r2SCAN gives an O atom (bonded to 2 In and 1 Ga at 1.91 to 2.10 Å) in amorphous In-Ga-Zn oxide (In:Ga:Zn = 2:2:1) (defect-free, quenched sample 7) (remark: such values missed their lab check; a learned potential made the glass) a quadrupole coupling C_Q of ¹⁷O of 5.05 MHz and a field-gradient asymmetry η of 0.69. optB88-vdW//r²SCAN+rVV10 predicts that tricarbonyl(trimethylenemethane)ruthenium adsorbed on a full inhibitor layer of acetylacetone (enol) (bound by Hacac + OH* → C5H7O2* + H2O; 3.6 per nm²), less one molecule per cell, on amorphous Al2O3 with 7.2×10¹⁴ OH/cm² (in-plane cell area 1.11 nm²) (remark: not checked against measurements; one patch of a glass that a learned potential made; the slab has a lower form) has a molecular adsorption energy (negative if bound) of -0.61 eV. PBE0-D3(BJ)//ωB97X-D3(BJ) predicts that the gas-phase ion-pair formation e⁻ + Al(iPr)2 → Al(iPr)⁺ + iPr⁻ + e⁻ (remark: not checked against measurements) has a thermochemical threshold energy at 0 K of 8.96 eV. LAK + Landauer transport predicts that the (10-14) twin boundary in WC-type MoP (remark: the same calculation in r2SCAN missed its lab check on pure metals' clean boundaries; a lower structure may exist) has a specific resistance of 1.92 fΩ m², a mean electron reflection probability of 58.0 % and a Landauer conductance per area of 0.3017 ×10¹⁵ S/m². HISS predicts that interstitial O2 in an amorphous In–Ga–Zn oxide with atomic ratio In:Ga:Zn = 3:1:2 (at a site next to a void, relaxing in charge state 0 to triplet O2 with one O–Zn bond of 2.45 Å and the other O not bonded to any metal) (remark: a learned potential made the glass; not checked against measurements, and a related check on crystals missed; one site in one model) has a transition level below conduction band (0/-2) of 0.79 eV. r²SCAN+rVV10 predicts that the ligand transfer F* + SiCl4 → Cl* + SiFCl3, which hands Cl to the added Hf atom (originally bonded to 6 F) on HfF4(100) with one added HfF4 unit (1.52 nm² slab cell) has a Cl-Hf distance at the transition state (a bond that the reaction forms) of 2.53 Å, a Si-F distance at the transition state (a bond that the reaction forms) of 1.84 Å, a Si-Cl distance at the transition state (a bond that the reaction breaks) of 2.32 Å, a F-Hf distance at the transition state (a bond that the reaction breaks) of 2.09 Å and a lower bound on the transition state's imaginary frequency of 51 cm-1. TASK on r²SCAN geometries predicts that SnO2 (P42/mnm) with H on 2.08% of the O sites (1.1×10²¹ cm⁻³) (periodic array of neutral dopants, at the undoped r2SCAN lattice, no spin-orbit coupling) (remark: not checked against measurements) has a Fermi level above the conduction band edge (undoped host with as many electrons in rigid bands) of 1.210 eV and a density of states at the Fermi level (undoped host with as many electrons in rigid bands) of 1.8e+21 per eV per cm³. r²SCAN+rVV10 predicts that perovskite SrHfO3 with 1 Y for Hf and 1 Nb for Hf in 8 formula units (lowest arrangement found, stress-free, space group P-1, pseudocubic axes a ≤ b ≤ c) (remark: this method missed its lab check) has a soft-mode frequency along a of 86 cm-1, a soft-mode frequency along b of 86 cm-1, a soft-mode frequency along c of 141 cm-1, a soft-mode share of the ionic permittivity along a of 0.12, a soft-mode share of the ionic permittivity along b of 0.19 and a soft-mode share of the ionic permittivity along c of 0.13.